Computed values

Crystal & Space group & Theory & Formation energy per atom [eV per atom] \\
\hline
PtTe & R-3m & PBE+D3(BJ) & -0.32 \\
Zn$_{2}$HgSeTe$_{2}$ & P3m1 & r²SCAN & -0.48 \\